Computed values

compound, symmetry, case, functional, remark, result
"Li-In codoped zincblende ZnO with 25% and 25% of the cations replaced, respectively", -, "0 GPa, Zn24Li12In12O48 quasirandom supercell, single configuration", r2SCAN+rVV10, not checked against measurements, a-axis length 4.604 Å
4H-SiC, P63mc, "S on C's site next to a vacancy of C, 4H polytype, charge +1, spin 1/2, on the hexagonal site of C and the quasi-cubic site of C, about Cs symmetry", DD-PBE0 on HSE06 geometries, -, spin population summed over all C atoms 0.36 electrons; spin population summed over all S atoms 0.00 electrons; spin population summed over all Si atoms 0.64 electrons
ZrSiO4, I41/amd, Ru on Zr's site, HSE06, the carriers may be the host's own; a charge may not be stable, q_min (lowest stable charge state) -4 e
third transition state in the aqueous cleavage of the Si-Si bond of Si(OH)3-SiH(SiH3)2 (a cluster model of silicon) by water, -, "3 further explicit waters, in pure water, associative path; at this point: H transfer", ωB97M-V/SMD//B3LYP-D4, -, intrinsic atomic orbital (IAO) charge on the Si center 1.96 e; q_IAO(leaving Si) -0.32 e
α-quartz GeO2, P3121, Mn on Ge's site, DD-RSH-CAM, this method missed its lab check, q_min (lowest stable charge state) -2 e
gaseous Nb(SiH3)F4, -, name: tetrafluoro(silyl)niobium, binary-encounter-Bethe (BEB) theory on G0W0 levels//ωB97X-D3(BJ), not checked against measurements, electron-impact total ionization cross section (TICS) at 12 eV 0.197 Å²; electron-impact total ionization cross section (TICS) at 15 eV 0.909 Å²; electron-impact total ionization cross section (TICS) at 20 eV 3.42 Å²; electron-impact total ionization cross section (TICS) at 30 eV 7.64 Å²; electron-impact total ionization cross section (TICS) at 50 eV 11.4 Å²; electron-impact total ionization cross section (TICS) at 70 eV 12.6 Å²
monoclinic hafnium oxide, -, "(Zr_Hf + W_Hf) complex, charge 0, spin 1, about C1 symmetry, nucleus: Hf with 7 O at 2.04 to 2.25 Å, 3.41 Å from the atom with the most spin", HSE06, hardly checked against measurements for such a metal; the isotropic part lacks core polarization, ¹⁷⁷Hf isotropic hyperfine parameter a_iso 8.39 MHz; ¹⁷⁷Hf anisotropic hyperfine parameter b (A∥ = a + 2b) 0.29 MHz
low quartz (silica), -, "(S_O + F_O) complex, spin magnetic moments of 1 and 0 μB in charge states 0 and -1, respectively, metastable in charge state -1", r2SCAN, one charge is never the lowest (negative U); one vibration describes it poorly; such values missed their lab check, "electron–phonon coupling strength (Huang–Rhys factor) in charge state 0, from the geometry of charge state -1 110; ħω_eff, charge state q = 0, along the 0/-1 configuration coordinate 21 meV; electron–phonon coupling strength (Huang–Rhys factor) in charge state -1, from the geometry of charge state 0 53; ħω_eff, charge state q = -1, along the 0/-1 configuration coordinate 27 meV; free-to-bound emission linewidth at 0 K (hole capture in charge state -1) 0.61 eV"
"initially bare Mo(211), after adsorbing 16.5 Br per nm²", -, 0.97 nm² cell, rev-vdW-DF2//r2SCAN+rVV10, "a rebuilt layer, which a real surface needn't reach; r2SCAN+rVV10 missed its lab check on level shifts; r2SCAN+rVV10's magnetism here may be an artefact", electron work function 5.53 eV; change in work function from the unmodified surface 1.18 eV
"F-modified m-ZrO2(001) with 7.5 nm⁻² bridge-bonded F, after 2:1 F-for-O substitution of 1.9 O nm⁻²", -, "removal of one surface atom as ZrF4(g), surface unit cell of 1.07 nm²", HSE06//r2SCAN+rVV10, "not checked against measurements; a rebuilt layer, which a real surface needn't reach; an upper bound", "energy of removal at the most favourable site found, using surface ligands where any are needed 3.36 eV"
aqueous cleavage of the Ti-N bond of Ti(OH)3-NHTi(OH)3 (a cluster model of the oxidised surface of a nitride of Ti) by acetic acid, -, "3 additional explicit water molecules, 1 M etchant, pathway in which the metal first binds the incoming group", ωB97M-V/SMD//B3LYP-D4, "this method missed its lab check; includes the metal's uptake of water; the metal may hold too few waters; forms with a further bridge, which can be much lower, were left out", "free energy of the pre-reaction complex with respect to the isolated reactants at 25 °C -42.7 kJ/mol; ΔG‡(TS1) vs. separated reactants (Ti–O formation, 25 °C) -17.1 kJ/mol; ΔG of the intermediate vs. separated reactants (bond intact, new ligand other than H2O on the metal, 25 °C) -47.2 kJ/mol; Gibbs free energy change from the separated reactants to the product complex at 25 °C -99.9 kJ/mol"
amorphous In-Ga-Zn oxide (In:Ga:Zn = 2:1:1), -, "Ga atom (with a share of the trapped electrons; neighbours O at 1.85, 1.90 and 1.94 Å; nearest metal In at 2.61 Å; 1.68 Å from the defect) at an O vacancy (charge 0; the missing O was bonded to 1 In and 2 Ga; nearest metals In at 1.6 Å, Ga at 1.7 Å, Ga at 2.2 Å, Zn at 3.4 Å and Zn at 3.5 Å)", r2SCAN, such values missed their lab check; a learned potential made the glass, gallium-71 quadrupolar coupling C_Q -20.6 MHz; quadrupole asymmetry parameter η 0.61